* a C dangling bond (backed by three Si) near the interface of SiO2 on the polar faces of 4H-SiC, 0.8 Å into the 4H-SiC from interface 2, the C face, (000-1), of 4H-SiC against SiO2, total charge 0, reaction: C-H → bare C + H in a nearby bond: r²SCAN + transition-state theory with a kT/h prefactor (remark: one path at one site in one model; the same calculation in HSE06 missed its lab check) base-10 logarithm of the zero-point-corrected forward rate in s⁻¹ at 125 °C -31.8, base-10 logarithm of the zero-point-corrected forward rate in s⁻¹ at 400 °C -13.3
* an O vacancy near the interface of amorphous HfO2 on amorphous SiO2 (model 2), 1.2 Å into the amorphous SiO2 from interface 1, total charge 0, reaction: Si-Si + H2 → Si-H + H-Si: HISS + transition-state theory with a kT/h prefactor (remark: one path at one site in one model; an end point may not be fully relaxed; may include a change elsewhere in the stack; not checked against measurements) base-10 logarithm of the zero-point-corrected forward rate in s⁻¹ at 125 °C -21.3, base-10 logarithm of the zero-point-corrected forward rate in s⁻¹ at 400 °C -7.1